AlZnAsSe (space group R3m, No. 160) by HSE06 -> computed least direct gap 2.36 eV, density 4.44 g/cm³, energy above competing phases 4 meV/atom
Ca3TeO6 (space group P21/c, No. 14) by HSE06 -> computed least direct gap 5.74 eV
HgAg2SiSe3S (space group Pmn21, No. 31) by HSE06 -> computed least direct gap 1.28 eV, computed band gap with spin-orbit coupling 1.24 eV, density 5.88 g/cm³, energy above competing phases 17 meV/atom
ordered Mg0.5Cd0.5Se (space group P-4m2, No. 115) by HSE06 -> computed least direct gap 2.49 eV, computed band gap with spin-orbit coupling 2.36 eV